amorphous SiO2 slab bearing 4.1 OH per square nanometer of surface, band of the torsion of OH bonded to Si (2 modes per cell) at the reacting site before the step O-H* + O-MoCl4* → (O)2MoCl3* + HCl (earlier: MoCl5 binds at O-H and loses Cl as HCl), 1.5 nm² cell by PBEsol (remark: such values missed their lab check in r2SCAN+rVV10; one small patch, and a learned potential made the glass) => intensity-weighted average harmonic wavenumber 470 1/cm
bare Si(001)-2×1, gain peak (mostly the Si-H stretch of SiH2 bonded to C and Si) in the infrared difference spectrum (after less before, reacting groups only, field normal to the surface, 20 cm-1 line width) of the step SiH3CH3(g) → SiH2CH3* + H* (at the two atoms of one dimer (bare Si and bare Si)), 2.4 nm² cell by r2SCAN+rVV10 (remark: the product may have lower forms) => vibrational frequency in the harmonic approximation 2193 1/cm
β-Si3N4(0001) with 6.0 NH2 and 6.0 NH per nm², band of the symmetric N-H stretch of hydrogen-bonded NH2 bonded to Si (one mode per cell) at the reacting site after the step N-H* + MoCl5 → N-MoCl4* + HCl, 1.5 nm² cell by r2SCAN+rVV10 (remark: such values missed their lab check in r2SCAN+rVV10; the product may have lower forms) => vibrational frequency in the harmonic approximation 3469 1/cm, vibrational wavenumber in the harmonic approximation with hydrogen exchanged for deuterium 2510 1/cm